Simulation summary

- α-cristobalite SiO2(101) with 4.9 single silanols per nm², band of the Si-O stretch of O bonded to Mo and Si (mixed with the Mo-O stretch of O bonded to Mo and Si; one mode per cell) at the reacting site after the step O-MoOCl3* + H2S → O-MoOCl2(SH)* + HCl (earlier: MoOCl4 binds at O-H and loses Cl as HCl), 1.6 nm² cell: GGA-PBEsol (remark: not checked against measurements; the product may have lower forms; rough, from few k-points) in-plane infrared intensity Ix + Iy per cell 110 km/mol